Simulation summary

transition state 2 for aqueous-phase rupture of the Si–N bond by H₂O with NH3 assistance in a Si(CH2SiH3)(OH)2-NHSiH3 cluster representing SiCN, 3 further explicit waters, etchant at 1 mol/L, associative path; at this point: H transfer by B3LYP-D4/C-PCM -> Si–N(leaving group) distance 1.927 Å, imaginary frequency (absolute value) 1073 1/cm